tetragonal Al2PtRu (P4/mmm), neutral aluminum on the ruthenium site, supercell size: 32 atoms
functional: r²SCAN+SOC
D(E) averaged from about 0.4 eV below to about 0.4 eV above E_F: 0.216 states/eV per atom

cubic AlY2Zn (Fm-3m), neutral aluminum vacancy, supercell size: 32 atoms
functional: r²SCAN+SOC
D(E) averaged from about 0.4 eV below to about 0.4 eV above E_F: 0.695 states/eV per atom

A15 V3Au (Pm-3n), As substituting for Au, 1 in 8
functional: WC
D(E) averaged from about 0.4 eV below to about 0.4 eV above E_F: 1.307 states/eV per atom

trigonal Al3Ir2NiY3 (P31m), neutral iridium vacancy, supercell size: 27 atoms
functional: HISS
D(E) averaged from about 0.4 eV below to about 0.4 eV above E_F: 0.487 states/eV per atom

trigonal HfSe2Te2Zr (P-3m1), neutral tellurium on the selenium site (next to 3 Hf), supercell size: 48 atoms
functional: r²SCAN+D3(BJ)
D(E) averaged from about 0.4 eV below to about 0.4 eV above E_F: 0.157 states/eV per atom

ZrBi (P4/nmm), neutral C interstitial, 32-atom cell
functional: HSE06
D(E) averaged from about 0.4 eV below to about 0.4 eV above E_F: 0.455 states/eV per atom

tetragonal MgNiSi3 (I4mm)
functional: PBEsol
D(E) averaged from about 0.4 eV below to about 0.4 eV above E_F: 0.351 states/eV per atom

tetragonal Au4InSrZn (I-4m2), neutral gold on the indium site, supercell size: 28 atoms
functional: HSE06
D(E) averaged from about 0.4 eV below to about 0.4 eV above E_F: 0.290 states/eV per atom

L12 CuPd3
functional: HSE06
D(E) averaged from about 0.4 eV below to about 0.4 eV above E_F: 0.656 states/eV per atom

Pd3Ni3Ag2AuIn6 (R3)
functional: HSE06
D(E) averaged from about 0.4 eV below to about 0.4 eV above E_F: 0.376 states/eV per atom
formation energy referenced to the P3m1 phases of PdNiAuIn2 and PdNiAgIn2: 1.180 meV/atom

LaAgCuGe2 (I-4m2)
functional: HISS
D(E) averaged from about 0.4 eV below to about 0.4 eV above E_F: 0.209 states/eV per atom

monoclinic Ba2Ir3O8 (C2/m), substitutional nitrogen on the oxygen site (site 2 of 3), on 1 of 16 sublattice sites
functional: PBEsol
remark: doubtful: the average over energy may be far from the value at the Fermi level itself, and can even change the other way
D(E) averaged from about 0.4 eV below to about 0.4 eV above E_F: 0.442 states/eV per atom